First-principles data

With B2GP-PLYP-D3(BJ)//ωB97X-D3(BJ), we obtain for the reaction ZrCl₂(NH₂)(g) → ZrCl(NH₂)(g) + Cl(g) (remark: not checked against measurements; a ground state's spin is unsure) a bond dissociation energy at 0 K of 5.47 eV.